DFT results

* a shorted capacitor of wurtzite AlN (0001) between Ti-ended TiN(111) electrodes, 12 cation planes thick, rock-salt TiN strained to fit the film, abrupt single-domain model, planes counted from the interface that the polarization points away from: r2SCAN+rVV10 (remark: not checked against measurements) LDOS at EF (cation plane 7) 5.8e-07 per eV per cation, LDOS at EF (cation plane 8) 3.3e-06 per eV per cation, LDOS at EF (cation plane 9) 2.5e-05 per eV per cation, LDOS at EF (cation plane 10) 0.00015 per eV per cation, LDOS at EF (cation plane 11) 0.0014 per eV per cation, LDOS at EF (cation plane 12) 0.0037 per eV per cation
* short-circuited TaN(111)/Al0.67Sc0.33N(0001)/TaN(111) capacitor with a wurtzite film and N-terminated electrodes, 8-cation-layer monodomain film, minority cations ordered in zigzag chains, sharp interfaces, NaCl-type TaN electrodes strained to the film lattice, layer index increasing in the direction of the polarization: r2SCAN+rVV10 (remark: not checked against measurements; the electrode is strained by up to 5.4%; an electrode reconstructed) LDOS at EF (cation plane 7) 0.0012 per eV per cation, LDOS at EF (cation plane 8) 0.012 per eV per cation
* Pca2_1 HfO2(001) ferroelectric capacitor with IrAl(110) top and bottom electrodes in short circuit, film thickness 8 cation planes, CsCl-type IrAl electrodes strained to the film, sharp interfaces, single domain, cubic fluorite reference for P, plane index increasing in the direction of P: r2SCAN+rVV10 (remark: not checked against measurements) LDOS at EF (cation plane 7) 0.0036 per eV per cation, LDOS at EF (cation plane 8) 0.053 per eV per cation
* MFM capacitor at V = 0 (film: Pca21 Hf0.5Zr0.5O2 (001), both electrodes: TaN (111) with Ta termination), 8 cation planes thick, ordered alloy, rock-salt TaN strained to fit the film, abrupt single-domain model, polarization counted from cubic fluorite, planes counted from the interface that the polarization points away from: r2SCAN+rVV10 (remark: not checked against measurements; an electrode reconstructed) LDOS at EF (cation plane 7) 0.0080 per eV per cation, LDOS at EF (cation plane 8) 0.19 per eV per cation
* ferroelectric Pca2_1 Hf0.5Zr0.5O2(001) film sandwiched between Ru(0001) electrodes under short-circuit conditions, 8 cation planes thick, ordered alloy, hcp Ru strained to fit the film, abrupt single-domain model, polarization counted from cubic fluorite, polarized from bottom to top, with one O vacancy in the outermost layer at the bottom interface, one per 79 Å², neutral cell, planes counted from the interface that the polarization points away from: r2SCAN+rVV10 (remark: not checked against measurements; the electrode is strained by up to 5.9%) LDOS at EF (cation plane 7) 0.0063 per eV per cation, LDOS at EF (cation plane 8) 0.15 per eV per cation
* ferroelectric Pca2_1 HfO2(001) film sandwiched between Ir(111) electrodes under short-circuit conditions, 8 cation planes thick, fcc Ir strained to fit the film, abrupt single-domain model, polarization counted from cubic fluorite, planes counted from the interface that the polarization points away from: r2SCAN+rVV10 (remark: not checked against measurements; the electrode is strained by up to 6.4%) LDOS at EF (cation plane 7) 0.0050 per eV per cation, LDOS at EF (cation plane 8) 0.084 per eV per cation
* ferroelectric Pca2_1 Hf0.5Zr0.5O2(001) film sandwiched between Mo(110) electrodes under short-circuit conditions, 8 cation planes thick, ordered alloy, bcc Mo strained to fit the film, abrupt single-domain model, polarization counted from cubic fluorite, polarized from bottom to top, with one O vacancy between cation planes 2 and 3 from the bottom, on a site that is fourfold in the bulk, one per 79 Å², neutral cell, planes counted from the interface that the polarization points away from: r2SCAN+rVV10 (remark: not checked against measurements) LDOS at EF (cation plane 7) 0.0085 per eV per cation, LDOS at EF (cation plane 8) 0.17 per eV per cation
* a shorted capacitor of wurtzite Al0.67Sc0.33N (0001) between Si-ended NiSi2(111) electrodes, 8 cation planes thick, ordered alloy with zigzag chains of the rarer cation, fluorite-type NiSi2 strained to fit the film, abrupt single-domain model, polarized from bottom to top, with one N moved from the film's outermost layer into the electrode at the top interface, one per 83 Å², neutral cell, planes counted from the interface that the polarization points away from: r2SCAN+rVV10 (remark: not checked against measurements) LDOS at EF (cation plane 7) 0.0076 per eV per cation, LDOS at EF (cation plane 8) 0.043 per eV per cation
* CoSi2(001)/Pca2_1-Hf0.5Zr0.5O2(001)/CoSi2(001) junction in short circuit with Co termination of both electrodes, 8 cation planes thick, ordered alloy, fluorite-type CoSi2 strained to fit the film, abrupt single-domain model, polarization counted from cubic fluorite, polarized from bottom to top, with one O moved from the film's outermost layer into the electrode at the top interface, one per 53 Å², neutral cell, planes counted from the interface that the polarization points away from: r2SCAN+rVV10 (remark: not checked against measurements; the electrode is strained by up to 5.1%) LDOS at EF (cation plane 7) 0.012 per eV per cation, LDOS at EF (cation plane 8) 0.15 per eV per cation
* short-circuited TiN(111)/Zn0.67Mg0.33O(0001)/TiN(111) capacitor with a wurtzite film and N-terminated electrodes, 8-cation-layer monodomain film, minority cations ordered in zigzag chains, sharp interfaces, NaCl-type TiN electrodes strained to the film lattice, layer index increasing in the direction of the polarization: r2SCAN+rVV10 (remark: not checked against measurements; the electrode is strained by up to 6.1%; an electrode reconstructed) LDOS at EF (cation plane 7) 0.00065 per eV per cation, LDOS at EF (cation plane 8) 0.0042 per eV per cation
* wurtzite AlN(0001) thin-film capacitor with its top and bottom Ir(110) electrodes shorted together, sharp-interface monodomain model, 8 cation planes numbered from tail to head of P, Ir (fcc, Fm-3m) strained to the film's in-plane cell: r2SCAN+rVV10 (remark: not checked against measurements) LDOS at EF (cation plane 7) 0.0085 per eV per cation, LDOS at EF (cation plane 8) 0.015 per eV per cation
* MFM capacitor at V = 0 (film: Pca21 HfO2 (001), both electrodes: WN (0001) with W termination), film thickness 8 cation planes, NiAs-type WN electrodes strained to the film, sharp interfaces, single domain, cubic fluorite reference for P, plane index increasing in the direction of P: r2SCAN+rVV10 (remark: not checked against measurements; the electrode is strained by up to 6.7%) LDOS at EF (cation plane 7) 0.0054 per eV per cation, LDOS at EF (cation plane 8) 0.13 per eV per cation
* a shorted capacitor of wurtzite Al0.67Sc0.33N (0001) between Al(111) electrodes, 8 cation planes thick, ordered alloy with zigzag chains of the rarer cation, fcc Al strained to fit the film, abrupt single-domain model, with 2/3 N added for each outermost cation at its top interface, polarized away from the top interface, planes counted from the interface that the polarization points away from: r2SCAN+rVV10 (remark: not checked against measurements; an electrode reconstructed) LDOS at EF (cation plane 7) 0.0063 per eV per cation, LDOS at EF (cation plane 8) 0.045 per eV per cation
* short-circuited TiC(111)/GaN(0001)/TiC(111) capacitor with a wurtzite film and Ti-terminated electrodes, 8-cation-layer film, NaCl-type TiC coherently strained to it, single domain, atomically abrupt interfaces, polarization pointing from layer 1 to the last layer: r2SCAN+rVV10 (remark: not checked against measurements) LDOS at EF (cation plane 7) 0.0029 per eV per cation, LDOS at EF (cation plane 8) 0.0048 per eV per cation
* short-circuited V(001)/PbTiO3(001)/V(001) capacitor with a tetragonal P4mm film, 16 cation planes thick, ending in TiO2 below and PbO above, bcc V strained to fit the film, abrupt single-domain model, polarized away from the top interface, planes counted from the interface that the polarization points away from: r2SCAN+rVV10 (remark: not checked against measurements; the electrode is strained by up to 7.9%) LDOS at EF (cation plane 7) 0.0024 per eV per cation, LDOS at EF (cation plane 8) 0.22 per eV per cation, LDOS at EF (cation plane 9) 0.0034 per eV per cation, LDOS at EF (cation plane 10) 0.33 per eV per cation, LDOS at EF (cation plane 11) 0.0050 per eV per cation, LDOS at EF (cation plane 12) 0.52 per eV per cation
* a shorted capacitor of tetragonal (P4mm) KNbO3 (001) between Pd(001) electrodes, 16 cation planes thick, ending in NbO2 below and KO above, fcc Pd strained to fit the film, abrupt single-domain model, polarized toward the top interface, planes counted from the interface that the polarization points away from: r2SCAN+rVV10 (remark: not checked against measurements) LDOS at EF (cation plane 7) 2.9e-05 per eV per cation, LDOS at EF (cation plane 8) 2.8e-07 per eV per cation, LDOS at EF (cation plane 9) 1.5e-05 per eV per cation, LDOS at EF (cation plane 10) 1.9e-07 per eV per cation, LDOS at EF (cation plane 11) 0.00015 per eV per cation, LDOS at EF (cation plane 12) 2.2e-06 per eV per cation